Computed values

## GaN, Mg on the Ga site complexed with Ca on the Ga site (Mg<sub>Ga</sub>–Ca<sub>Ga</sub>), charge 0, spin 1, about C1 symmetry, nucleus: Ga with 4 N at 1.93 to 1.94 Å, 1.93 Å from the atom with the most spin
HSE06 results
remark: the isotropic part lacks core polarization
A<sub>iso</sub>(⁶⁹Ga): -50.5 MHz
axial hyperfine coupling constant b of ⁶⁹Ga (with A∥ = a + 2b): 0.63 MHz

## monoclinic Ga<sub>2</sub>O<sub>3</sub>, Hg on the Ga site (Hg<sub>Ga</sub>), charge +1, spin 1, on the Ga site with 6 O at a mean 2.00 Å, about Cs symmetry, nucleus: Ga with 6 O at 1.91 to 2.13 Å, 3.19 Å from the atom with the most spin, mean of 2 alike
DD-PBE0 on HSE06 geometries results
remark: the isotropic part lacks core polarization
A<sub>iso</sub>(⁶⁹Ga): -18.1 MHz
axial hyperfine coupling constant b of ⁶⁹Ga (with A∥ = a + 2b): -0.09 MHz